First-principles data

1. atomic N on the Al/Ru-terminated RuAl(110) surface, 1.3 N atoms/nm², most stable site: rev-vdW-DF2 signed vertical distance of N above the clean slab's top atoms 1.07 Å, minimum N–Ru interatomic distance 1.86 Å, minimum N–Al interatomic distance 2.02 Å, q_Bader(N) -1.08 e
2. activated complex for nitrogen diffusion into the (110) face of copper, N coverage 1.8 atoms/nm², between the most stable subsurface sites at depths of up to 2.15 Å and 2.15–4.3 Å: rev-vdW-DF2 (remark: a whole plane shifted sideways, so it may depend on the slab's size) signed vertical distance of N above the clean slab's top atoms -3.02 Å, minimum N–Cu interatomic distance 1.85 Å, q_Bader(N) -1.05 e
3. subsurface nitrogen occupying an interstitial position in Si-terminated NbSi2(10-12), adsorbate density 9.8 N nm⁻² (10/cell), lowest-energy position of the weakest-bound atom for depths from 2.15 to 4.3 Å, remaining adsorbates on the surface: rev-vdW-DF2 (remark: the layer reconstructs the surface, and other reconstructions may be lower) signed vertical distance of N above the clean slab's top atoms -2.54 Å, minimum N–Si interatomic distance 1.73 Å, minimum N–Nb interatomic distance 2.12 Å, distance between N and its nearest N neighbour in the adsorbed layer 3.18 Å, q_Bader(N) -2.10 e
4. subsurface interstitial N under the Ru(10-11) surface, the most weakly bound atom of an adsorbed layer of 10.6 N atoms/nm² (7 per cell), with the others left on the surface, most stable site up to 2.15 Å deep: rev-vdW-DF2 signed vertical distance of N above the clean slab's top atoms -0.84 Å, minimum N–Ru interatomic distance 1.87 Å, distance between N and its nearest N neighbour in the adsorbed layer 3.31 Å, q_Bader(N) -0.94 e
5. the transition state for diffusion of N into the Si-terminated PtSi(011) surface, axes b < a < c, 1.3 N atoms/nm², between its most stable site on the surface and that up to 2.37 Å deep: rev-vdW-DF2 (remark: the saddle leads to a state with a displaced host atom) signed vertical distance of N above the clean slab's top atoms -1.39 Å, minimum N–Si interatomic distance 1.70 Å, q_Bader(N) -1.77 e